formula, system, theory, remark, ionization energy [eV]
SnGeS2Se2, sheet, HSE, doubtful, 6.29